Computed values

Q: What does RPBE//rev-vdW-DF2 give for the reaction Rh(MeCp)* → Rh(cyclo[C(CH2)CHCHCHCH])* + H* on Rh(211) precovered with 5.6 O per nm² (A = 1.07 nm²) (remark: the search may have missed a lower arrangement of the layer)?
A: The activation energy from the adsorbed reactant is 1.00 eV and the reverse Ea relative to isolated adsorbed products is 0.95 eV.

Q: What does optB88-vdW//rev-vdW-DF2 give for the reaction H2* → 2 H* on Al-terminated RuAl(100) precovered with 5.6 I per nm² (A = 1.07 nm²) (remark: the same calculation in rev-vdW-DF2 missed its lab check on clean surfaces' barriers; a stray imaginary mode, so a lower structure may lie near)?
A: The activation energy from the adsorbed reactant is 0.98 eV.

Q: What does rev-vdW-DF2 give for H–O bond cleavage in adsorbed OH, leaving H* and O*, on HfN(100) with mixed Hf/N termination (remark: this method missed its lab check; the barrier may be too low, as DFT didn't follow the whole path)?
A: The activation energy from the adsorbed reactant is 1.45 eV.

Task: estimate the optB88-vdW//rev-vdW-DF2 result for the decomposition of SiCl4* to SiCl3* + Cl* over silicon-terminated TaSi2(10-12) with preadsorbed fluorine (15.7 atoms/nm²) (A = 1.53 nm²) (remark: the same calculation in rev-vdW-DF2 missed its lab check on clean surfaces' barriers; the surface itself rearranges; the layer rearranges into a lower form than its reference; the layer has a lower arrangement that the search missed; the barrier may be far too high, as the path may not begin at the reactant's lowest pose; counts from the reactant's rearranged layer; the top may be too high, as its layer is in a higher form than the reactant's; the search may have missed a lower arrangement of the layer; may include a further rebuilding of the surface).
Answer: activation energy from the adsorbed reactant 2.02 eV

Q: What does rev-vdW-DF2 give for Si2H6* → SiH3SiH2* + H* on Si-terminated CoSi2(111) with 2.7 Cp nm⁻² preadsorbed (A = 1.49 nm²) (remark: this method missed its lab check on clean surfaces' barriers; the barrier may be far too high, as the path may not begin at the reactant's lowest pose; the layer rearranges into a higher form than its reference, and a lower one may exist; the search may have missed a lower arrangement of the layer; DFT didn't follow the whole path)?
A: The activation energy from the adsorbed reactant is 0.76 eV and the ETS − E(gas-phase reactant) is 0.39 eV.

Q: What does rev-vdW-DF2 give for the reaction Ru(cymene)(tmm)* → Ru(cymene)* + tmm* on Ru(0001) precovered with 10.1 H per nm² (1.59 nm² cell, cymene: p-cymene, tmm: trimethylenemethane) (remark: this method missed its lab check on clean surfaces' barriers; the search may have missed a lower arrangement of the layer; the path may rise further; only an estimate, as no saddle converged)?
A: The activation energy from the adsorbed reactant is 0.18 eV.

Task: estimate the r²SCAN+rVV10//rev-vdW-DF2 result for the reaction Mo(Cp)* → Mo* + (Cp)* on Si-terminated Mo5Si3(110) (remark: the same calculation in rev-vdW-DF2 missed its lab check; the saddle has no imaginary mode on a rigid slab; a much lower path may exist).
Answer: activation energy from the adsorbed reactant 3.33 eV

Q: What does rev-vdW-DF2 give for hydrogen loss from adsorbed C2H2 (C2H2* → CHC* + H*) on the Si/Ti-terminated C54-TiSi2(131) slab with bulk axes a < b < c (remark: this method missed its lab check)?
A: The activation energy from the adsorbed reactant is 1.34 eV and the ETS − E(gas-phase reactant) is -1.56 eV.

Q: What does r²SCAN+rVV10//rev-vdW-DF2 give for the reaction Ni(iPr-amd)2* → Ni(CH3CH(CH3)NC(CH2)NCH(CH3)CH3)(iPr-amd)* + H* on Ni/Si-terminated NiSi(111) precovered with 3.9 I per nm² (1.54 nm² cell, iPr-amd: N,N'-diisopropylacetamidinate) (remark: the same calculation in rev-vdW-DF2 missed its lab check on clean surfaces' barriers; the barrier may be too high, as the path starts above the reactants' lowest state)?
A: The activation energy from the adsorbed reactant is 1.81 eV and the ETS − E(gas-phase reactant) is 0.24 eV.

Task: estimate the optB88-vdW//rev-vdW-DF2 result for the reaction Mo((CH3)3CN)2Cl2* → Mo((CH3)3CN)2Cl* + Cl* on Mo(110) precovered with 14.3 Zn per nm² (1.75 nm² cell) (remark: the same calculation in rev-vdW-DF2 missed its lab check on clean surfaces' barriers; an adsorbed state may be short-lived).
Answer: activation energy from the adsorbed reactant 0.00 eV

Task: estimate the r²SCAN+rVV10//rev-vdW-DF2 result for POF3* → PF2O* + F* on Pt(111) (remark: the same calculation in rev-vdW-DF2 missed its lab check; the saddle is mainly another motion than the bond's breaking).
Answer: activation energy from the adsorbed reactant 0.59 eV and ETS − E(gas-phase reactant) 0.13 eV

Q: What does optB88-vdW//rev-vdW-DF2 give for the reaction cyclo[CH2CH2CH2CH2CH]* → cyclo[CH2CH2CH2CHCH]* + H* on Mo/N-terminated β-Mo2N(001) (remark: the same calculation in rev-vdW-DF2 missed its lab check)?
A: The activation energy from the adsorbed reactant is 0.49 eV.